Computed values

| Crystal | Space group | Method | Energy of mixing from Ba3MoO6 and Ba3WO6 in the R-3 structure [meV/atom] |
|---|---|---|---|
| Ba₆MoWO₁₂ | R-3 | vdW-DF3-opt1 | 0.820 |